Calculated properties

Q: What does HSE06 ΔSCF on r2SCAN geometries give for an In atom (with a share of the trapped electrons; neighbours O at 2.19, 2.20, 2.26, 2.28 and 2.44 Å; nearest metal Ga at 3.07 Å; 1.91 Å from the defect) at an O vacancy (charge 0; the missing O was bonded to 2 In and 2 Ga; nearest metals Ga at 1.7 Å, In at 1.9 Å, Ga at 2.6 Å, In at 2.7 Å and Ga at 3.6 Å) in amorphous mixed oxide of indium, gallium and zinc in the atomic proportions 2:3:1 (remark: not checked against measurements; a learned potential made the glass)?
A: The core-level In 3d binding-energy shift (relative to its element's mean in the defect-free film) is -0.29 eV.

Task: estimate the HSE06 ΔSCF on r2SCAN geometries result for an In atom (neighbours O at 2.15, 2.16, 2.16 and 2.23 Å; H at 1.68 Å; nearest metal Ga at 2.87 Å; 1.68 Å from the defect) at an O vacancy holding one H (charge -1; as H on metal; the missing O was bonded to 1 In and 2 Ga; nearest metals Ga at 1.4 Å, Ga at 1.6 Å, In at 2.4 Å, Ga at 2.9 Å and Ga at 3.4 Å) in In-Ga-O in the amorphous phase (In:Ga at. ratio 1:5) (remark: not checked against measurements; a learned potential made the glass; metals trap two of the electrons, and in HSE06 such forms are almost never as stable as charge +1; without the cell's charged background, about 0.2 eV higher per unit of positive charge).
Answer: core-level In 3d binding-energy shift (relative to its element's mean in the defect-free film) -0.41 eV